Computed values

LiCrSe2 (R-3m), (11-20) surface, 7.3 Å film by HISS → magnetic moment per atom 0.8 Bohr magnetons per atom
MoCS (Cmc2$_1$), (010) face, 15.1 Å film by LDA → work function Φ 5.1 eV
Bi$_5$Pb$_2$Ba$_4$ (P2/m) by PBEsol → theoretical band gap 0.0 eV
MoNb$_2$Ta$_5$C$_8$ (C2/m), Sc substitutional on Ta (site 1 of 4), 1 in 10 by r²SCAN → N(E) within ~0.4 eV of E$_F$ 0.314 states/eV per atom
MoV$_2$Ti, (110) film, about 9 Å thick, with Ta for the outermost Ti by HSE06 → N(E) within ~0.2 eV of E$_F$ 0.911 states/eV per atom
SnGa$_2$ZnO$_6$ (P-3m1) by HSE06 → theoretical width of the largest electronic gap close to E$_F$ 1.162 eV, theoretical gap between the highest occupied and lowest unoccupied levels 1.162 eV
Nb$_2$O$_2$F$_3$ (C2/c), (001) face, 10.7 Å film by r²SCAN → E$_{vac}$ − E$_{CBM}$ 3.7 eV
NiTe (R3m), (11-20) face, 15.5 Å film by r²SCAN+rVV10+SOC → work function Φ 4.7 eV